First-principles data

Compound; System; Functional; Shortest distance from the molecule's O to the surface's Zr [Å]; Shortest distance from the molecule's Mo to the surface's O [Å]; Height of the precursor's Mo above the undisturbed layer's top heavy atom [Å]; Net Bader charge of the adsorbed molecule [e]
m-ZrO2(-111) hydroxylated with 4.5 bridging OH nm⁻²; "MoO2Cl2 adsorbed on a full inhibitor layer of aniline (bound by aniline + OH* → C6H6N* + H2O; 2.3 per nm²), less one molecule per cell,, cell footprint 1.33 nm²"; r2SCAN+rVV10; 2.34; 2.05; -1.1; -0.24